DFT results

HSE06 on r²SCAN geometries gives an O atom (bonded to 1 In and 2 Zn; 2.97 Å from the defect) at an O vacancy holding one H (charge -1; as H on metal; the missing O was bonded to 2 Ga and 1 Zn; nearest metals Ga at 1.8 Å, Zn at 2.0 Å, Ga at 2.8 Å, Zn at 3.1 Å and Zn at 3.6 Å) in underdense amorphous InGaZnO4 of density 5.24 g/cm³ (remark: such values missed their lab check; a learned potential made the glass; it may ionize in a larger cell; metals trap two of the electrons, and in HSE06 such forms are almost never as stable as charge +1) a ¹⁷O C_Q of 3.19 MHz.